DFT results

DFT-r2SCAN gives LaVMnB6 (space group Imm2, No. 44) a ΔHf of -0.6 eV atom⁻¹.
DFT-HSE06 gives FrLaO2 (space group P4/nmm) a computed minimum direct band gap of 3.80 eV, a computed band gap with SOC of 3.65 eV, a volumetric mass density of 6.49 g/cm^3 and a formation energy ΔEcp relative to the most competing phases of 16 meV/atom.
DFT-HSE06 predicts that RbLiSe (space group P4/nmm, No. 129) has a computed energy gap of 3.4 eV.
DFT-r2SCAN predicts that MgPd6Pb (space group Fm-3m, No. 225) has a ΔHf of -0.4 eV atom⁻¹.
DFT-r2SCAN gives SrRu2P2 (space group I4/mmm, No. 139) an average volume per atom of 18 A^3/atom.
DFT-HSE06 predicts that CaWN3 (space group C2/m, No. 12) has a computed energy gap of 1.4 eV.
r2SCAN+rVV10 gives Te3SeO8 (space group P21, No. 4) (remark: without LO-TO splitting) a highest-frequency Γ mode without LO–TO splitting of 889 cm^-1.
DFT-r2SCAN predicts that monoclinic copper germanium sulfide (space group Cc, No. 9) has a volumetric mass density of 4.48 g/cm^3, a formation energy ΔEcp relative to the most competing phases of 9 meV/atom and an E_coh of 3.83 eV atom⁻¹. When Cu2GeS3 (Cc) is measured, the density is 4.36 g/cm³.
a learned potential, at 300 K with vibrations, on a structure that the potential relaxed and DFT didn't gives Zr2SnB (space group P63/mmc, No. 194) a V(300 K) from an ML potential including phonons of 19.10 A^3/atom.
DFT-r2SCAN predicts that ZrAuGa (space group P-6m2, No. 187) has an average volume per atom of 19 A^3/atom.
the Wannier-Mott model (on r2SCAN's masses and permittivity) gives Na2Li2CaP2 (space group R-3m, No. 166) an Eb (Wannier-Mott) of 0.049 eV and an a_exc (Wannier-Mott) of 22.4 Å.
DFT-r2SCAN predicts that Na3RhSi (space group P4/mmm, No. 123) has a ΔHf of -0.4 eV atom⁻¹.
DFT-r2SCAN gives Ac2RuZn (space group Amm2, No. 38) a volumetric mass density of 9.13 g/cm^3, an E_coh of 3.89 eV atom⁻¹ and a N(EF) of 0.969 per eV per atom.
Boltzmann equation in PET-MAD, on a structure that the potential relaxed and DFT didn't gives KReO4 (space group I41/a) (temperature: 300) a mean phonon thermal conductivity κph at 300 K from the Peierls-Boltzmann equation with a learned interatomic potential of 0.95 W/m·K, a κL along the highest-κL direction (BTE, MLIP, 300 K) of 0.96 W/m·K, a Boltzmann-transport lattice thermal conductivity κl along the poorest-conducting direction at 300 K from a machine-learned force field of 0.93 W/m·K, a highest-to-lowest directional ratio of lattice thermal conductivity κl at 300 K obtained by solving the BTE with a machine learning potential (MLP) of 1.03, an average isotopically pure lattice thermal conductivity at 300 K (BTE, machine-learning potential) of 0.95 W/m·K and an average phonon broadening relative to mode frequency at 300 K from the BTE with a machine-learning force field of 6.7 %.
DFT-r2SCAN gives Ca2La3Ge3 (space group P63/mcm, No. 193) a charge-current spin polarization Pj (majority spin positive) of 36 %, a minimum plasma frequency over all directions of 1.16 eV, a highest Drude plasma frequency along any direction of 1.35 eV, a ρλ product of 120.5 10⁻¹⁶ Ω m², a minimum ρλ over the transport axes of 117.9 10⁻¹⁶ Ω m² and a resistivity–mean free path product along the least favorable axis of 121.8 10⁻¹⁶ Ω m².
r2SCAN+rVV10 predicts that CaZn2Sb2 (space group P-3m1, No. 164) has a volumetric mass density of 5.48 g/cm^3, a formation energy ΔEcp relative to the most competing phases of -40 meV/atom and an E_coh of 2.79 eV atom⁻¹.
vdW-DF-cx gives LuSI (space group R-3m) an average volume per atom of 29 A^3/atom.
DFT-r2SCAN predicts that Li2TiMoSi4 (space group P4/mmm, No. 123) has a highest zone-centre vibrational wavenumber excluding the longitudinal-optical (LO) shift of 531 cm^-1, a wavenumber of the softest optical phonon of 156 cm^-1 and an RMS phonon frequency of 319 cm^-1.
DFT-r2SCAN gives Hg2SnS4 (space group I-4, No. 82) (remark: without LO-TO splitting) a highest-frequency Γ mode without LO–TO splitting of 340 cm^-1.
r2SCAN+rVV10 gives RbBiMo2O8 (space group Pccm) an average volume per atom of 16 A^3/atom.
vdW-DF-cx predicts that MoO3-II (space group P21/m) has a ΔHf of -2.0 eV atom⁻¹. When MoO3 (Pnma) is measured, the formation enthalpy is -180 kcal/mol.
r2SCAN+rVV10 predicts that orthorhombic dicalcium silicide has an electron band mass of 0.30 mₑ.
DFT-r2SCAN predicts that potassium dihydrogen vanadate (space group Fdd2, No. 43) has a volumetric mass density of 2.41 g/cm^3, a formation energy ΔEcp relative to the most competing phases of 18 meV/atom and an E_coh of 4.66 eV atom⁻¹.
DFT-r2SCAN predicts that K3Nb3O6(BO3)2 (space group P31m, No. 157) has an ε(0) of 23.
DFT-r2SCAN gives CuZr3Te6 (space group P-31m, No. 162) (treated as non-magnetic) a volumetric mass density of 6.55 g/cm^3, an E_coh of 4.36 eV atom⁻¹ and a N(EF) of 0.348 per eV per atom.
DFT-r2SCAN gives LiBeBr3 (space group P42/mnm, No. 136) an ε_inf of 2.86.
DFT-r2SCAN gives K2LiCoH6 (space group P-3m1, No. 164) a magnetic moment of 0.0 μB/atom.
DFT-r2SCAN predicts that BaCeCl3F3 (space group P-6, No. 174) has a computed energy gap of 1.1 eV.
r2SCAN+D4 predicts that (PCl4)(SeCl5) (space group P4/nmm, No. 129) has an average volume per atom of 27 A^3/atom.
r2SCAN+rVV10 predicts that Ag2CuTaTe4 (space group P-42m, No. 111) has a volumetric mass density of 6.78 g/cm^3, a formation energy ΔEcp relative to the most competing phases of -6 meV/atom and an E_coh of 3.85 eV atom⁻¹.
r2SCAN+rVV10 gives Hg3AsS4Cl (space group P31c, No. 159) a ΔHf of -0.3 eV atom⁻¹.
DFT-HSE06 gives MgTeO4 (space group P2/c, No. 13) a computed minimum direct band gap of 3.76 eV.